monoclinic zirconium oxide, O vacancy (VO), charge +1, spin 1/2, on the O site with 3 Zr at a mean 2.09 Å, about C1 symmetry, nucleus: Zr with 6 O at 2.05 to 2.17 Å, 4.15 Å from the atom with the most spin
functional: PBEsol on HSE06 geometries
remark: hardly checked against measurements for such a metal; the orbital term is left out, and may be large; the isotropic part lacks core polarization
Zr-91 spin-dipolar hyperfine constant A$_{dip}$ (A∥ = A$_{iso}$ + 2A_dip): -9.16 MHz

HfZrO$_{4}$ (hafnium zirconate) (Pc, #7), Sb substitutional on Hf (SbHf), polar orthorhombic phase, Hf and Zr in alternate (001) planes, charge -2, spin 1/2, about C1 symmetry, nucleus: Zr with 7 O at 2.13 to 2.35 Å, with the most spin
functional: HSE06
remark: hardly checked against measurements for such a metal; this charge is never the stable one; a lower, rearranged state exists; the orbital term is left out, and may be large; the isotropic part lacks core polarization
Zr-91 spin-dipolar hyperfine constant A$_{dip}$ (A∥ = A$_{iso}$ + 2A_dip): -8.63 MHz